DFT results

Crystal & Method & Result \\
\hline
In$_{0.3125}$Ga$_{0.6875}$Sb/In$_{0.375}$Al$_{0.625}$Sb heterojunction, strained to GaSb (001) & HSE06 + spin-orbit coupling & ΔE$_{c}$ (In$_{0.375}$Al$_{0.625}$Sb relative to In$_{0.3125}$Ga$_{0.6875}$Sb) 0.566 eV; ΔE$_{v}$ (In$_{0.3125}$Ga$_{0.6875}$Sb relative to In$_{0.375}$Al$_{0.625}$Sb) 0.262 eV; calculated bandgap of In$_{0.3125}$Ga$_{0.6875}$Sb 0.351 eV; calculated bandgap of In$_{0.375}$Al$_{0.625}$Sb 1.18 eV \\
Si$_{0.03125}$Ge$_{0.96875}$/Si$_{0.625}$Ge$_{0.375}$ heterojunction, strained to Ge$_{0.9}$Sn$_{0.1}$ (001) & HSE06 + spin-orbit coupling & ΔE$_{c}$ (Si$_{0.625}$Ge$_{0.375}$ relative to Si$_{0.03125}$Ge$_{0.96875}$) -0.500 eV; ΔE$_{v}$ (Si$_{0.03125}$Ge$_{0.96875}$ relative to Si$_{0.625}$Ge$_{0.375}$) 0.282 eV; calculated bandgap of Si$_{0.03125}$Ge$_{0.96875}$ 0.548 eV; calculated bandgap of Si$_{0.625}$Ge$_{0.375}$ 0.330 eV \\
In$_{0.0625}$Al$_{0.0625}$Ga$_{0.875}$Sb/Al$_{0.4375}$Ga$_{0.5625}$Sb heterojunction, strained to GaSb (001) & HSE06 + spin-orbit coupling & ΔE$_{c}$ (Al$_{0.4375}$Ga$_{0.5625}$Sb relative to In$_{0.0625}$Al$_{0.0625}$Ga$_{0.875}$Sb) 0.352 eV; ΔE$_{v}$ (In$_{0.0625}$Al$_{0.0625}$Ga$_{0.875}$Sb relative to Al$_{0.4375}$Ga$_{0.5625}$Sb) 0.185 eV; calculated bandgap of In$_{0.0625}$Al$_{0.0625}$Ga$_{0.875}$Sb 0.583 eV; calculated bandgap of Al$_{0.4375}$Ga$_{0.5625}$Sb 1.12 eV \\
GaAs0.75P0.25/GaAs0.9375P0.0625 on GaAs(001) & HSE06 + spin-orbit coupling & ΔE$_{c}$ (GaAs$_{0.9375}$P$_{0.0625}$ relative to GaAs$_{0.75}$P$_{0.25}$) -0.0954 eV; ΔE$_{v}$ (GaAs$_{0.75}$P$_{0.25}$ relative to GaAs$_{0.9375}$P$_{0.0625}$) -0.0565 eV; calculated bandgap of GaAs$_{0.75}$P$_{0.25}$ 1.51 eV; calculated bandgap of GaAs$_{0.9375}$P$_{0.0625}$ 1.35 eV \\